revTPSS predicts that Mo4Ir3Rh (I4/mmm) (remark: doubtful: it includes the strain energy of another functional's geometry) has an energy of mixing from MoIr and MoRh in the P4/mmm structure of -3.287 meV/atom.